Calculated properties

O vacancy with added N near the amorphous Al2O3/amorphous InGaZnO4 interface, 1.5 Å from interface 1 on the amorphous InGaZnO4 side by DFT-r2SCAN (remark: one site in one model; the glass itself may hold the carrier; the same calculation in HSE06 missed its lab check) → (+2/+1) charge transition level above the a-InGaZnO4 VBM 0.95 eV
an O vacancy with added H near the interface of amorphous SiO2 on amorphous InGaZnO4 (model 2), 5.7 Å into the amorphous SiO2 from interface 1 by DFT-HSE06 (remark: one site in one model; the passivant doesn't stay bonded at the defect; its depth differs with its charge; this method missed its lab check) → (+3/+1) charge transition level above the a-InGaZnO4 VBM 2.04 eV
an O vacancy with added S near the interface of amorphous HfO2 on amorphous InGaZnO4, 0.8 Å into the amorphous InGaZnO4 from interface 1 by DFT-HSE06 (remark: one site in one model; a metastable level; includes a wider rearrangement of the stack; this method missed its lab check) → (+3/+2) charge transition level above the a-InGaZnO4 VBM 1.48 eV